DFT results

With harmonic transition-state theory on rev-vdW-DF2, we obtain for the surface reaction AlHF_ads → AlH_ads + F_ads on single-crystal Ir(111) (remark: this method missed its lab check on barriers; a bond is so stretched that an adsorbate may be little more than its pieces) a lg(k_fwd/s⁻¹) at 200 °C of -12.6, a lg(k_fwd/s⁻¹) at 300 °C of -8.2 and a lg(k_fwd/s⁻¹) at 400 °C of -5.1.